DFT results

r²SCAN gives the (010) surface of MgRh3In2 (Cmmm) (13.4 Å film) a mean distance to the closest neighbouring atom of 2.711 Å, a film thickness t from the outermost nuclear positions of 11.57 Å and a separation of the closest pair of atoms of 2.655 Å.

r²SCAN gives Ca2Cu2Sn (010) (C2/c, monoclinic) (slab thickness = 5.6 Å) a mean distance to the closest neighbouring atom of 2.649 Å, a film thickness t from the outermost nuclear positions of 3.416 Å and a separation of the closest pair of atoms of 2.492 Å.

PBEsol gives a slab cut parallel to the (10-10) plane of Zr3O (approximately 8 Å thick, with N on the outermost O sites) a mean distance to the closest neighbouring atom of 2.167 Å, a vertical height h between the lowest and highest atoms of 6.517 Å and a shortest interatomic distance between a substituted site and the remainder of the film of 2.035 Å.

HSE06 predicts that Rb2MgCl2Br2 (001) (I4/mmm, tetragonal) (slab thickness = 8.4 Å) has a mean distance to the closest neighbouring atom of 2.831 Å, a film thickness t from the outermost nuclear positions of 5.345 Å and a separation of the closest pair of atoms of 2.528 Å.

r²SCAN gives Pd3Au4 (010) (Immm, orthorhombic) (slab thickness = 9.8 Å) a mean distance to the closest neighbouring atom of 2.808 Å, a film thickness t from the outermost nuclear positions of 7.887 Å and a separation of the closest pair of atoms of 2.792 Å.

r²SCAN predicts that SrMg2Ag2Sn2 (10-10) (R-3m, rhombohedral) (slab thickness = 6.8 Å) has a mean distance to the closest neighbouring atom of 2.875 Å, a film thickness t from the outermost nuclear positions of 5.535 Å and a separation of the closest pair of atoms of 2.634 Å.

PBEsol gives a slab cut parallel to the (110) plane of La4Sc (approx. thickness: 8 Å, orientation: {100} (parent cubic basis), substitution: Y for outermost La) a mean distance to the closest neighbouring atom of 3.284 Å, a vertical height h between the lowest and highest atoms of 4.641 Å and a shortest interatomic distance between a substituted site and the remainder of the film of 3.230 Å.

r²SCAN gives SrPtCuAl5 (010) (Imm2, orthorhombic) (slab thickness = 10.9 Å) a mean distance to the closest neighbouring atom of 2.543 Å, a film thickness t from the outermost nuclear positions of 9.799 Å and a separation of the closest pair of atoms of 2.323 Å.

PBEsol predicts that Hf6Fe5Ni (001) (Immm, orthorhombic) (slab thickness = 13.2 Å) has a mean distance to the closest neighbouring atom of 2.613 Å, a film thickness t from the outermost nuclear positions of 11.08 Å and a separation of the closest pair of atoms of 2.502 Å.

r²SCAN gives VW8 (110) (I4/mmm, tetragonal) (slab thickness = 6.6 Å) a mean distance to the closest neighbouring atom of 2.664 Å, a film thickness t from the outermost nuclear positions of 4.319 Å and a separation of the closest pair of atoms of 2.647 Å.

r²SCAN predicts that HfZr3NbN5 (010) (Imm2, orthorhombic) (slab thickness = 4.5 Å) has a mean distance to the closest neighbouring atom of 2.186 Å, a film thickness t from the outermost nuclear positions of 2.767 Å and a separation of the closest pair of atoms of 2.107 Å.

r²SCAN predicts that the (100) surface of Ti5Pd (Cmmm) (6.6 Å film) has a mean distance to the closest neighbouring atom of 2.682 Å, a film thickness t from the outermost nuclear positions of 4.411 Å and a separation of the closest pair of atoms of 2.553 Å.